Calculated properties

crystal & system & theory & remark & result \\
\hline
a-Ga-Zn-O (cation ratio Ga:Zn = 1:1) & Zn atom (bonded to 4 O; 2.47 Å from the defect) at interstitial H (charge -1; as a hydroxyl; nearest metals Ga at 2.4 Å, Zn at 2.5 Å, Zn at 2.5 Å, Ga at 2.8 Å and Ga at 3.0 Å) & LAK on r2SCAN geometries & such values missed their lab check; a learned potential made the glass; metals trap two of the electrons & electric quadrupole interaction constant C_Q(⁶⁷Zn) -20.9 MHz \\
amorphous mixed oxide of indium, gallium and zinc in the atomic proportions 1:1:2 & Zn atom (bonded to 4 O; 3.31 Å from the defect) at an O vacancy (charge 0; the missing O was bonded to 1 Ga and 3 Zn; nearest metals Ga at 1.4 Å, Zn at 1.7 Å, Zn at 1.7 Å, Zn at 2.3 Å and Zn at 3.3 Å) & HSE06 on r2SCAN geometries & such values missed their lab check; a learned potential made the glass & electric quadrupole interaction constant C_Q(⁶⁷Zn) -23.3 MHz \\
amorphous In-Zn oxide (In:Zn = 1:2) & Zn atom (bonded to 4 O at 1.94 to 2.15 Å), defect-free, quenched sample 4 & HSE06 on r2SCAN geometries & such values missed their lab check; a learned potential made the glass & electric quadrupole interaction constant C_Q(⁶⁷Zn) -27.3 MHz \\
a-In-Zn-O (cation ratio In:Zn = 1:5) & Zn atom (bonded to 5 O; 3.59 Å from the defect) at an O vacancy holding one H (charge -1; as H on metal; the missing O was bonded to 1 In and 3 Zn; nearest metals Zn at 1.8 Å, Zn at 2.0 Å, Zn at 2.2 Å, In at 2.7 Å and Zn at 3.0 Å) & LAK on r2SCAN geometries & such values missed their lab check; a learned potential made the glass; it may ionize in a larger cell; metals trap two of the electrons, and in HSE06 such forms are almost never as stable as charge +1; includes a lasting rearrangement of the glass & electric quadrupole interaction constant C_Q(⁶⁷Zn) -20.6 MHz \\
amorphous In-Ga-Zn oxide (In:Ga:Zn = 1:3:6) & Zn atom (bonded to 4 O; 2.66 Å from the defect) at an O vacancy holding two H (charge +2; as one H on metal and a hydroxyl; the missing O was bonded to 4 Zn; nearest metals Zn at 1.8 Å, Zn at 2.1 Å, Zn at 2.7 Å, Zn at 2.9 Å and Ga at 3.5 Å) & HSE06 on r2SCAN geometries & such values missed their lab check; a learned potential made the glass & electric quadrupole interaction constant C_Q(⁶⁷Zn) 17.4 MHz \\
amorphous In-Zn oxide (In:Zn = 1:3) & Zn atom (bonded to 4 O at 1.93 to 2.01 Å), defect-free, quenched sample 7 & r²SCAN & such values missed their lab check; a learned potential made the glass; the sign means little, as η is near 1 & electric quadrupole interaction constant C_Q(⁶⁷Zn) -15.5 MHz; η$_Q$ 0.92 \\
a-Ga-Zn-O (cation ratio Ga:Zn = 5:1) & Zn atom (bonded to 5 O at 1.92 to 2.27 Å), quenched structure 7, no defects & HSE06 on r2SCAN geometries & such values missed their lab check; a learned potential made the glass; the sign means little, as η is near 1 & electric quadrupole interaction constant C_Q(⁶⁷Zn) 16.4 MHz \\
amorphous mixed oxide of indium, gallium and zinc in the atomic proportions 2:3:1 & Zn atom (neighbours O at 1.90, 1.92, 2.01 and 2.08 Å; nearest metal Ga at 3.01 Å; 2.35 Å from the defect) at an O vacancy (charge +2; the missing O was bonded to 2 In, 1 Ga and 1 Zn; nearest metals In at 2.3 Å, Zn at 2.3 Å, In at 2.9 Å, Ga at 2.9 Å and Ga at 3.4 Å) & r²SCAN & such values missed their lab check; a learned potential made the glass & electric quadrupole interaction constant C_Q(⁶⁷Zn) 26.7 MHz; η$_Q$ 0.82 \\
InGaZnO$_4$ quenched into the amorphous state at 270 K ps⁻¹ & Zn atom (bonded to 5 O; 2.90 Å from the defect) at interstitial H (charge +1; as a hydroxyl; nearest metals Zn at 2.6 Å, In at 2.6 Å, In at 2.7 Å, Zn at 2.9 Å and Ga at 3.2 Å) & HSE06 on r2SCAN geometries & such values missed their lab check; a learned potential made the glass; includes a lasting rearrangement of the glass & electric quadrupole interaction constant C_Q(⁶⁷Zn) 11.7 MHz \\
a-Ga-Zn-O (cation ratio Ga:Zn = 1:5) & Zn atom (bonded to 4 O; 3.98 Å from the defect) at an O vacancy holding two H (charge 0; as two H on metals; the missing O was bonded to 1 Ga and 3 Zn; nearest metals Zn at 1.6 Å, Ga at 2.0 Å, Zn at 2.2 Å, Zn at 2.3 Å and Ga at 3.3 Å) & LAK on r2SCAN geometries & such values missed their lab check; a learned potential made the glass & electric quadrupole interaction constant C_Q(⁶⁷Zn) 27.3 MHz \\
amorphous mixed oxide of indium, gallium and zinc in the atomic proportions 3:1:2 & Zn atom (bonded to 4 O; 2.64 Å from the defect) at interstitial H (charge -1; as a hydroxyl; nearest metals Zn at 2.6 Å, In at 2.8 Å, Ga at 2.8 Å, In at 2.8 Å and Zn at 2.9 Å) & HSE06 on r2SCAN geometries & such values missed their lab check; a learned potential made the glass; it may ionize in a larger cell; metals trap two of the electrons, and in HSE06 such forms are almost never as stable as charge +1 & electric quadrupole interaction constant C_Q(⁶⁷Zn) -29.3 MHz \\
amorphous mixed oxide of indium, gallium and zinc in the atomic proportions 4:1:1 & Zn atom (bonded to 4 O; 3.93 Å from the defect) at an O vacancy holding two H (charge 0; as two H on metals; the missing O was bonded to 3 In; nearest metals In at 2.1 Å, In at 2.2 Å, In at 2.2 Å, In at 3.0 Å and In at 3.4 Å) & LAK on r2SCAN geometries & such values missed their lab check; a learned potential made the glass & electric quadrupole interaction constant C_Q(⁶⁷Zn) -18.3 MHz \\
amorphous mixed oxide of indium, gallium and zinc in the atomic proportions 3:1:1 & Zn atom (bonded to 4 O; 3.38 Å from the defect) at an O vacancy (charge +2; the missing O was bonded to 2 In and 1 Ga; nearest metals Ga at 1.7 Å, In at 2.1 Å, In at 2.3 Å, In at 3.2 Å and Ga at 3.3 Å) & r²SCAN & such values missed their lab check; a learned potential made the glass & electric quadrupole interaction constant C_Q(⁶⁷Zn) 22.3 MHz; η$_Q$ 0.56 \\
amorphous In-Ga-Zn oxide (In:Ga:Zn = 2:1:2) & Zn atom (neighbours O at 1.85, 1.86 and 1.99 Å; nearest metal Zn at 2.86 Å; 1.99 Å from the defect) at an O vacancy (charge +2; the missing O was bonded to 3 In and 1 Zn; nearest metals Zn at 2.0 Å, In at 2.2 Å, In at 2.6 Å, Zn at 2.8 Å and In at 3.2 Å) & HSE06 on r2SCAN geometries & such values missed their lab check; a learned potential made the glass & electric quadrupole interaction constant C_Q(⁶⁷Zn) 53.2 MHz; η$_Q$ 0.66 \\
amorphous Ga-Zn oxide (Ga:Zn = 1:2) & Zn atom (bonded to 4 O at 1.93 to 2.08 Å), defect-free, quenched sample 6 & r²SCAN & such values missed their lab check; a learned potential made the glass & electric quadrupole interaction constant C_Q(⁶⁷Zn) 24.5 MHz; η$_Q$ 0.21 \\
amorphous mixed oxide of indium, gallium and zinc in the atomic proportions 2:1:3 & Zn atom (bonded to 4 O; 3.79 Å from the defect) at an O vacancy (charge +2; the missing O was bonded to 3 In and 1 Zn; nearest metals In at 2.3 Å, In at 2.3 Å, In at 2.4 Å, Zn at 2.8 Å and Zn at 3.3 Å) & LAK on r2SCAN geometries & such values missed their lab check; a learned potential made the glass & electric quadrupole interaction constant C_Q(⁶⁷Zn) 19.6 MHz \\
a-Ga-Zn-O (cation ratio Ga:Zn = 2:1) & Zn atom (bonded to 5 O; 3.65 Å from the defect) at an O vacancy (charge +2; the missing O was bonded to 2 Ga and 1 Zn; nearest metals Ga at 2.0 Å, Ga at 2.3 Å, Zn at 2.5 Å, Ga at 3.1 Å and Ga at 3.4 Å) & r²SCAN & such values missed their lab check; a learned potential made the glass; includes a lasting rearrangement of the glass; the sign means little, as η is near 1 & electric quadrupole interaction constant C_Q(⁶⁷Zn) -23.0 MHz; η$_Q$ 0.93 \\
amorphous mixed oxide of indium, gallium and zinc in the atomic proportions 1:3:2 & Zn atom (bonded to 3 O at 1.83 to 1.99 Å), quenched structure 8, no defects & r²SCAN & such values missed their lab check; a learned potential made the glass & electric quadrupole interaction constant C_Q(⁶⁷Zn) 47.6 MHz; η$_Q$ 0.72 \\
amorphous mixed oxide of indium, gallium and zinc in the atomic proportions 1:1:4 & Zn atom (bonded to 4 O at 1.93 to 1.98 Å), quenched structure 6, no defects & r²SCAN & such values missed their lab check; a learned potential made the glass & electric quadrupole interaction constant C_Q(⁶⁷Zn) 11.6 MHz; η$_Q$ 0.41 \\
amorphous mixed oxide of indium, gallium and zinc in the atomic proportions 1:2:1 & Zn atom (bonded to 4 O; 3.09 Å from the defect) at an O vacancy (charge 0; the missing O was bonded to 1 In and 2 Ga; nearest metals Ga at 1.6 Å, Ga at 1.6 Å, In at 2.9 Å, Ga at 3.1 Å and Zn at 3.1 Å) & LAK on r2SCAN geometries & such values missed their lab check; a learned potential made the glass & electric quadrupole interaction constant C_Q(⁶⁷Zn) -29.1 MHz \\
amorphous In-Ga-Zn oxide (In:Ga:Zn = 3:2:1) & Zn atom (bonded to 4 O at 1.90 to 2.05 Å), defect-free, quenched sample 7 & HSE06 on r2SCAN geometries & such values missed their lab check; a learned potential made the glass & electric quadrupole interaction constant C_Q(⁶⁷Zn) -22.1 MHz \\
amorphous In-Ga-Zn oxide (In:Ga:Zn = 5:1:6) & Zn atom (bonded to 4 O; 3.13 Å from the defect) at an O vacancy holding one H (charge +1; as H on metal; the missing O was bonded to 1 In and 2 Zn; nearest metals Zn at 1.9 Å, Zn at 2.0 Å, In at 2.3 Å, Zn at 2.8 Å and Zn at 3.1 Å) & LAK on r2SCAN geometries & such values missed their lab check; a learned potential made the glass; includes a lasting rearrangement of the glass & electric quadrupole interaction constant C_Q(⁶⁷Zn) 28.8 MHz \\
amorphous mixed oxide of indium, gallium and zinc in the atomic proportions 1:4:1 & Zn atom (bonded to 4 O; 3.84 Å from the defect) at an O vacancy with one H 2.0 Å away (charge -1; as H on metal; the missing O was bonded to 1 In and 2 Ga; the metals nearest to the vacant site are Ga at 1.5 Å, In at 1.6 Å, Ga at 2.3 Å, Ga at 3.3 Å and Zn at 3.6 Å) & LAK on r2SCAN geometries & such values missed their lab check; a learned potential made the glass; metals trap two of the electrons, and in HSE06 such forms are almost never as stable as charge +1 & electric quadrupole interaction constant C_Q(⁶⁷Zn) 29.9 MHz \\